First-principles data

We ran r²SCAN+rVV10 on PuSe<sub>2</sub>Br<sub>2</sub> [P-1] and found that its exfoliation energy is 13.9 meV/Å², its exfoliation energy per atom is 65 meV per atom and its ionisation energy I of the free-standing layer is 6.19 eV.